r2SCAN on r2SCAN+rVV10 geometries predicts that a surface Ru atom (bonded to 6 Al and 4 Ru, and to C and Ga of the adsorbate; 0.2 Å above the adsorbate-free surface's top heavy atom; one of 2 alike) beside intact adsorbed GaMe3 on bare RuAl(110) (coverage 1.00 per nm²) (remark: at best metastable, as a reacted form is lower) has an initial-state Bader charge of Ru (no core hole) of -1.60 e, a Ru Bader charge (core-hole state, incl. hole charge) of -1.43 e and a spread of the Ru 3d5/2 initial-state shifts across like atoms (highest minus lowest) of 0.07 eV.

r2SCAN on r2SCAN+rVV10 geometries predicts that a surface Ru atom (bonded to H and 9 Ru, and to C and Si of the adsorbate; 0.1 Å above the adsorbate-free surface's top heavy atom) beside reacted SiMe3Cl (split into C3H9Si (on Ru) and Cl (on Ru)) on uncovered (0001) face of ruthenium (at a coverage of 0.99/nm²) (remark: other products may be lower) has an initial-state Bader charge of Ru (no core hole) of 0.02 e and a Ru Bader charge (core-hole state, incl. hole charge) of -0.24 e.

DFT (r2SCAN) predicts that the Ru_Si defect in titanium silicon carbide (#194) has a Bader charge on Ru of -1.19 e, a Ru magnetic moment of 0.0 μB, an Ω_rel of 6.2 Å3, a minimum Ru-Si distance of 2.71 Å and a minimum Ru-Ti distance of 2.76 Å.